{"compound": "Cu3GaAl2Se6", "space_group": "C2", "method": "r2SCAN", "elastic constant (C46) [GPa]": 0.0}
{"compound": "trigonal Ca1 O6 Sn1 Te1", "space_group": "P312", "method": "r2SCAN", "electronic permittivity": 3.35, "ionic permittivity": 5.61, "refractive index": 1.83, "birefringence": 0.174, "reflectance below the gap": 0.086, "electronic polarisability [Å³ per formula unit]": 12.7}
{"compound": "monoclinic Cu2 S1 Se2 Zr1", "space_group": "C2/m", "system": "negative charge carriers (e⁻)", "method": "HSE06 + SOC", "highest power factor over relaxation time (300 K) [×10¹⁰ W/(m K² s)]": 6.5, "highest power factor over relaxation time (600 K) [×10¹⁰ W/(m K² s)]": 16, "highest power factor over relaxation time (900 K) [×10¹⁰ W/(m K² s)]": 22}
{"compound": "monoclinic As1 In3 S3", "space_group": "Cm", "system": "T/K = 600", "method": "r2SCAN+rVV10", "median speed (heat carriers along the worst direction) [km/s]": 0.90, "median lifetime (heat carriers along the worst direction) [ps]": 6.5}
{"compound": "icosahedral boron arsenide (B6As)", "system": "T/K = 300", "method": "r2SCAN", "lattice thermal conductivity [W/(m K)]": 140, "isotopically pure lattice thermal conductivity [W/(m K)]": 150, "lattice thermal conductivity in 100 nm grains [W/(m K)]": 31, "lattice thermal diffusivity [mm²/s]": 63, "isochoric heat capacity [MJ/(m³ K)]": 2.21, "heat capacity weighted anharmonic linewidth percent of frequency": 0.18, "experimental value": "thermal conductivity = 1.2 W/(cm K) (boron carbide type, rhombohedral, 300 K, crystal orientation not reported)"}
{"compound": "Sr3CoON2", "space_group": "P4/mmm", "system": "at 300 K", "method": "r2SCAN", "lattice thermal conductivity within one 100 nm grain (a) [W/(m K)]": 3.8, "lattice thermal conductivity within one 100 nm grain (b) [W/(m K)]": 3.8, "lattice thermal conductivity within one 100 nm grain (c) [W/(m K)]": 4.2}
{"compound": "BaYAuTe2Se", "space_group": "Cmcm", "system": "electrons", "method": "HSE06 + SOC", "Seebeck coefficient at 300 K (doping 1e+18 per cm³) [μV/K]": -437, "Seebeck coefficient at 300 K (doping 1e+19 per cm³) [μV/K]": -245, "Seebeck coefficient at 300 K (doping 1e+20 per cm³) [μV/K]": -90, "Seebeck coefficient at 300 K (doping 1e+21 per cm³) [μV/K]": -27}
{"compound": "hexagonal tungsten bronze-type AlF3", "system": "holes", "method": "r2SCAN + SOC", "remark": "The holes are so heavy that they may hop rather than move in bands, which the calculation assumes", "highest power factor over relaxation time (300 K) [×10¹⁰ W/(m K² s)]": 14, "highest power factor over relaxation time (600 K) [×10¹⁰ W/(m K² s)]": 24, "highest power factor over relaxation time (900 K) [×10¹⁰ W/(m K² s)]": 27}
{"compound": "Ga4GeSb2Te", "space_group": "I-42m", "system": "at 600 K", "method": "r2SCAN+rVV10", "frequency below which heat is carried (50%) [cm-1]": 40, "frequency below which heat is carried (90%) [cm-1]": 84}
{"compound": "Sr5(BO3)3Cl", "space_group": "C2221", "method": "r2SCAN", "largest Pockels coefficient [pm/V]": 0.26, "largest n3r [pm/V]": 1.30, "largest n3r over the permittivity along the field [pm/V]": 0.15}
{"compound": "rhombohedral Ba3 O9 Ru2", "space_group": "R-3c", "system": "T/K = 300", "method": "r2SCAN", "lattice thermal conductivity (a) [W/(m K)]": 1.9, "lattice thermal conductivity (b) [W/(m K)]": 1.9, "lattice thermal conductivity (c) [W/(m K)]": 1.8}
{"compound": "triclinic Gd1 O4 Ru1", "space_group": "P-1", "system": "T/K = 300", "method": "r2SCAN", "lattice thermal conductivity within one 100 nm grain (a) [W/(m K)]": 3.0, "lattice thermal conductivity within one 100 nm grain (b) [W/(m K)]": 3.4, "lattice thermal conductivity within one 100 nm grain (c) [W/(m K)]": 1.7}